Calculated properties

La₂NORh₄Si₄ (space group P4/mmm, tetragonal), 1:1 superlattice | PBEsol+DMFT | computed energy gap: 0.00 eV
Cu₃NiPd₂Pt₂ (space group P4mm, tetragonal), 1:1 superlattice | DFT-HSE06 | computed energy gap: 0.00 eV
ordered In₂Te₀.₅S₀.₅ (space group Cm, monoclinic), 1:1 superlattice | DFT-HSE06 | computed energy gap: 0.00 eV
TiV₃ (space group P4/nmm, tetragonal) | MN15-L | computed energy gap: 0.00 eV